We ran DFT (r2SCAN) on orthorhombic MgScSnZn in Pmmm, #47 and found that its interband ε2 (3 eV) is 14 and its interband ε2 (5 eV) is 9.3.